Sr2YSbO6 in R-3 by r2SCAN → Y 4d orbital occupancy per atom 1.3, centre of gravity of the occupied Y 4d states with respect to the top of the valence band -2.23 eV, Sb 5s orbital occupancy per atom 0.7, centre of gravity of the occupied Sb 5s states with respect to the top of the valence band -7.06 eV, Sb 5p orbital occupancy per atom 1.1, centre of gravity of the occupied Sb 5p states with respect to the top of the valence band -3.90 eV
Mg7Bi5 in C2/m by r²SCAN+rVV10 → Bi 6s orbital occupancy per atom 1.9, barycentre of the filled part of the Bi 6s band referenced to the Fermi energy -10.91 eV, Bi 6p orbital occupancy per atom 4.8, barycentre of the filled part of the Bi 6p band referenced to the Fermi energy -2.38 eV
BiF5Sr in C2/c, monoclinic by r2SCAN → Bi 6s orbital occupancy per atom 1.9, centre of gravity of the occupied Bi 6s states with respect to the top of the valence band -7.12 eV, Bi 6p orbital occupancy per atom 0.9, centre of gravity of the occupied Bi 6p states with respect to the top of the valence band -4.24 eV, F 2p orbital occupancy per atom 5.7, centre of gravity of the occupied F 2p states with respect to the top of the valence band -2.77 eV
Fe2La2NP2 in C2/m, monoclinic by r2SCAN → La 5d orbital occupancy per atom 2.0, barycentre of the filled part of the La 5d band referenced to the Fermi energy -3.19 eV, La 4f orbital occupancy per atom 0.2, barycentre of the filled part of the La 4f band referenced to the Fermi energy -2.38 eV, Fe 3d orbital occupancy per atom 6.6, barycentre of the filled part of the Fe 3d band referenced to the Fermi energy -3.21 eV